With r2SCAN+U ΔSCF, scaled to measurement, we obtain for NaBaThF7 (P21/m, monoclinic) an estimated lowest Eu²⁺ 4f→5d absorption energy of 3.36 eV.